DFT results

* 4H-SiC (P63mc), Al on C's site, 4H polytype, hexagonal (h) C site, charge -1: r2SCAN + T-matrix (remark: not checked against measurements; the defect's scattering is probably a little low; a weak resonance can come from the cell's size) resonant frequency of phonon–defect scattering 6.0 THz
* cubic diamond (C), substitutional chlorine dopant, net charge: -1, number of unpaired electrons: 2: r2SCAN + T-matrix (remark: not checked against measurements; leaves out scattering by the defect's spin or reorientation) resonant frequency of phonon–defect scattering 9.3 THz